{"formula": "WNbS4", "sg": "P-3m1, No. 164", "xc": "DFT (r2SCAN)", "remark": "doubtful: it includes the strain energy of another functional's geometry", "E_form [eV per atom]": -0.99}